First-principles data

With DFT-r2SCAN, we obtain for a vacancy of O next to a vacancy of O in theta-Al2O3 in C2/m (in its lowest form at each charge) (remark: not checked against measurements) a lowest principal value of the elastic dipole (positive if it expands the crystal) (charge 0) of -12.1 eV, a middle principal value of the elastic dipole (positive if it expands the crystal) (charge 0) of -2.7 eV and a highest principal value of the elastic dipole (positive if it expands the crystal) (charge 0) of -1.2 eV.

Calculations on the Ru vacancy on Al/Ru-terminated Os2Al3-type Ru2Al3(110) (ideal cut) with DFT-PBEsol (remark: not checked against measurements; this ideal face wouldn't be stable in equilibrium; uses lower magnetic states in which it wasn't relaxed) yield an effective formation energy (against the bulk, stoichiometric crystal at 300 °C) of 0.43 eV.

Calculations on the gas-phase oxidative addition Ir(MeCp) + HI → IrH(MeCp)I with r2SCAN-D4//ωB97X-D3(BJ) (remark: the same calculation in ωB97M-V missed its lab check on activation energies; strong spin-orbit coupling is left out) yield an activation enthalpy at 298 K (from separated reactants, triplet path) of -104.8 kJ/mol.

Calculations on F at an interstitial site in amorphous InGaZnO₄ formed by cooling at 3 K/ps (fluoride site at q = -1, bond lengths F–Ga 2.08 Å, F–Zn 2.15 and 2.17 Å, Fermi level at the CBM, relative to ½F₂) with DFT-r2SCAN (remark: a learned potential made the glass; not checked against measurements; one site in one model) yield a formation energy (charge -1) of -3.23 eV.

With DFT-HSE06, we obtain for F on the O site (F_O) in monoclinic ZrO₂ (lowest-energy structure taken separately for each charge) (remark: not checked against measurements) a transition level above valence band (+1/0) of 5.10 eV, a pressure coefficient of the transition level's height above the valence band (+1/0) of 9 meV/GPa and a pressure coefficient of the transition level's depth below the conduction band (+1/0) of -13 meV/GPa.

With rev-vdW-DF2, we obtain for the reaction Ni(CH2CHCH)(Cp)* → Ni(Cp)* + CH2CHCH* on Al/Ni-terminated NiAl(110) (remark: this method puts whole depositions too far uphill) a reaction energy (each species adsorbed separately) of -0.26 eV.

Calculations on S on C's site in 4H-SiC in P63mc (4H polytype, charge +2, on the C site with 4 Si at 1.88 to 1.90 Å, atom: C with 4 Si at 1.83 to 1.91 Å, 3.1 Å from the defect) with HSE06 ΔSCF on r2SCAN geometries (remark: such values missed their lab check) yield a core-level C 1s binding-energy shift (relative to the same site in the perfect crystal) of 0.95 eV and a core-level C 1s binding-energy shift (relative to the mean over C's sites in the perfect crystal) of 0.92 eV.

With rev-vdW-DF2//r2SCAN+rVV10, we obtain for the reaction Hf(NMe2)2* + F* + Ga(NMe2)3(g) → Hf(NMe2)3* + GaF(NMe2)2(g) at a top Hf atom (originally bonded to 6 F) on HfF₄(100) surface (1.52 nm² surface cell) (remark: not checked against measurements; a state may be metastable) a reaction energy of the ligand's uptake of 1.36 eV.

With ωB97M-V//PBE0-D3(BJ), we obtain for the gas-phase reaction TiHI3 → TiI2 + HI (remark: not checked against measurements; the functionals disagree widely; spin-contaminated; the products need a change of spin) an activation enthalpy at 298 K (one step) of 159.2 kJ/mol, a Gibbs energy of activation at 298 K and 1 bar (one step) of 151 kJ/mol, a Gibbs energy of activation at 500 K and 1 bar (one step) of 146 kJ/mol and a Gibbs energy of activation at 700 K and 1 bar (one step) of 142 kJ/mol.

With r2SCAN+rVV10, we obtain for interstitial B in Ge4Se3S in P-1 (an ordered alloy) a distance from the B atom to its nearest neighbour, S (charge +3) of 1.89 Å, a distance from the B atom to its nearest neighbour, S (charge +1) of 1.90 Å, a distance from the B atom to its nearest neighbour, S (charge -1) of 1.77 Å, a distance from the B atom to its nearest neighbour, S (charge -2) of 1.81 Å and a distance from the B atom to its nearest neighbour, S (charge -3) of 1.83 Å.

With DFT (LDA), we obtain for wz-AlN:Ca,V with 4.17% Ca and 2.08% V as percentages of all cation sites (cell and ions relaxed to zero stress, single Al₄₅Ca₂VN₄₈ SQS cell) (remark: not checked against measurements) a lattice constant a of 3.118 Å and a lattice constant c of 4.967 Å.

With transition-state theory on ωB97M-V//PBE0-D3(BJ) with Lindemann falloff, we obtain for the gas-phase reaction cyclo[CH2CH2CH2CHCH] → CpH + H2 (remark: this method missed its lab check on main-group rates) a log10 of the rate constant in s⁻¹ (300 °C, in 100 Pa of N2) of -9.8.

With rev-vdW-DF2//r2SCAN+rVV10, we obtain for the reaction Ga* + F* + HI(g) → GaI* + HF(g) at a top Ga atom (originally bonded to 5 F) on GaF3(01-12) at its fivefold site (2.01 nm² cell) (remark: not checked against measurements; a state may be metastable) a reaction energy of the ligand's uptake of -0.40 eV.

With r2SCAN+rVV10//rev-vdW-DF2, we obtain for CH₂OH adspecies on the Si termination of CoSi₂(111) (remark: the same calculation in rev-vdW-DF2 missed its lab check) a formation energy (against CH4(g), H2O(g) and H2(g)) of 1.16 eV.

With optB88-vdW//rev-vdW-DF2, we obtain for CH adspecies on the Si termination of Mo₃Si(110) (remark: the same calculation in rev-vdW-DF2 missed its lab check) a formation energy (against CH4(g) and H2(g)) of 1.32 eV.

Calculations on the gas-phase reaction HfCp2Cl2 + Si(OH)(NH2)3 → Hf(OSi(NH2)3)Cp2Cl + HCl (second reactant: a molecular model of a silanol on nitride; surface modeled: silicon nitride) with transition-state theory with Eckart tunneling on PBE0-D3(BJ)//ωB97X-D3(BJ) (remark: not checked against measurements; overstated, as the saddle lies below the reactants) yield a log10 of the rate constant in cm³ molecule⁻¹ s⁻¹ (100 °C, high-pressure limit) of -15.8, a log10 of the rate constant in cm³ molecule⁻¹ s⁻¹ (200 °C, high-pressure limit) of -16.0, a log10 of the rate constant in cm³ molecule⁻¹ s⁻¹ (300 °C, high-pressure limit) of -16.1 and a log10 of the rate constant in cm³ molecule⁻¹ s⁻¹ (400 °C, high-pressure limit) of -16.2.

Calculations on the reaction C2H6* → 2 CH3* on Ni-terminated δ-Ni2Si(100) (axes b < a < c) with harmonic transition-state theory on optB88-vdW//rev-vdW-DF2 (remark: the same calculation in rev-vdW-DF2 missed its lab check on barriers) yield a log10 of the forward rate constant in s⁻¹ (200 °C) of -7.7, a log10 of the forward rate constant in s⁻¹ (300 °C) of -4.2, a log10 of the forward rate constant in s⁻¹ (400 °C) of -1.8, a log10 of the backward rate constant in s⁻¹ (300 °C, per site at unit coverages) of -1.0 and a log10 of the reaction probability per collision from the gas (300 °C) of -15.7.

Calculations on Ti at the symmetric tilt GB in hcp Ru with boundary plane (202̄1) and tilt axis [12̄10] (substitutional (Ru replaced), solute loading 4.18 atoms per nm²) with DFT-r2SCAN yield a shortest Ti-Ru distance of 2.67 Å, a shortest Ti-Ti distance of 2.70 Å, a Bader charge of the Ti solute of 1.31 e and an expansion normal to the boundary, relative to the clean one of 0.06 Å.

With r2SCAN+rVV10, we obtain for SiH2(NMe2)2 adsorbed on bare Si(100), with buckled dimers (p(2×2)) (intact molecule, surface coverage 0.85 nm^-2) (remark: partly dissociated, with a bond stretched by over 18%) a deformation energy of the surface of 1.03 eV, a deformation energy of the adsorbate of 4.87 eV, an interaction energy of the deformed adsorbate and surface of -8.56 eV and a nonlocal dispersion term of the adsorption energy of -0.58 eV.

With harmonic transition-state theory on optB88-vdW//rev-vdW-DF2, we obtain for C₂H₄(ad) → CH₂CH(ad) + H(ad) on Al/Sc-terminated Al₃Sc(111) precovered with 13.8 × 10¹⁴ N atoms/cm² (surface cell area 1.16 nm²) (remark: the same calculation in rev-vdW-DF2 missed its lab check on clean surfaces' barriers; the layer has a lower arrangement that the search missed; the barrier may be too high, as the path starts above the reactants' lowest state; the surface itself rearranges; counts from the reactant's rearranged layer; the top may be too high, as its layer is in a higher form than the reactant's; the layer is metastable) a log10 of the reaction probability per collision from the gas (300 °C, if the layer doesn't block it) of -7.5.

With r2SCAN on r2SCAN+rVV10 geometries, we obtain for intact adsorbed EtOH on non-crystalline HfO₂ carrying 6.7 OH per nm² of surface (areal coverage of 0.84 per square nanometer) (remark: one small patch, and a learned potential made the glass) a shift of the vacuum level by the adsorbate (relative to the adsorbate-free surface) of -0.16 eV.

Calculations on the reaction Si(OH)(CH₃)₂(OSi(OH)₃) + HF → SiF(OH)(CH₃)₂ + Si(OH)₄ in aqueous solution (1 M in pure H2O, no dissociation, no explicit solvent waters) with LC-ωPBE-D3(BJ)/SMD//B3LYP-D4 (remark: checked against only a few measurements; the continuum hydrates HF too weakly) yield a Gibbs energy of reaction at 25 °C of -35.7 kJ/mol.

With PBEsol ΔSCF on r2SCAN+rVV10 geometries, we obtain for a surface Ru atom (bonded to 6 Al and 4 Ru, and to 2 Cl of the adsorbate; 0.2 Å above the adsorbate-free surface's top heavy atom) beside reacted MoCl5 (split into Cl4Mo (on Al and Ru) and Cl (on Al and Ru)) on bare RuAl (110) substrate (areal coverage of 1.00 per square nanometer) (remark: its lab check passed, but had no case like this; its calibration, in a metal, may not carry over; other products may be lower) a core-level Ru 3d5/2 binding energy (from the Fermi level, calibrated to one measured line) of 278.81 eV.

With r2SCAN on HSE06 geometries, we obtain for the vacancy–vacancy complex (V_N–V_Si) in beta-Si₃N₄ (charge +1, spin 1, on the N site with 3 Si at a mean 1.73 Å, about C1 symmetry, nucleus: N with 3 Si at 1.70 to 1.74 Å, 4.83 Å from the atom with the most spin, mean of 2 alike) a quadrupole coupling eQVzz/h of ¹⁴N of -2.16 MHz and a net spin on the atom (in its Voronoi cell) of 0.050 electrons.